DFT results

[DFT-PBEsol] scandium(III) sulfide (space group C2/m), -0.75% uniaxial deformation along [010] (remark: without LO-TO splitting): highest optical phonon frequency at Γ = 372 1/cm